First-principles data

DFT-PBE gives Ga substituting for Ti in TiVO4 (Cmmm) (1 in 4) (remark: doubtful) a density of states within about 0.4 eV of the Fermi level of 0.384 states/eV per atom and a spin polarisation near the Fermi level of 88.32 %.
DFT-PBE gives v_{Pd}[0] in LaPdGa3 (No. 119) (periodic cell with 25 atoms) a density of states within about 0.4 eV of the Fermi level of 0.391 states/eV per atom.